Simulation summary

A neutral Al vacancy in Mg2ScAu4Al (R-3m) (32-atom cell) was studied in HSE06 hybrid DFT, where its density of states within about 0.4 eV of the Fermi level equals 0.351 states/eV per atom.

The (110) surface plane of Zn4TaZr5 (P4/mmm, No. 123) (4.7 Å film) was studied in r2SCAN meta-GGA, where its work function equals 3.7 eV.

A neutral Al vacancy (V_Al) in AlSbSe4 (C2/m, No. 12) (36-atom cell, from the pure elements) was studied in r2SCAN+D3(BJ)-ATM (remark: doubtful: it includes the strain energy of another functional's geometry), where its formation energy equals 3.4 eV.

As-site Si (Si_As) (site 2 of 2) in La6GeAs3S2 (P-1, No. 2) (1 in 9) was studied in DFT (PBEsol), where its density of states within about 0.4 eV of the Fermi level equals 0.323 states/eV per atom.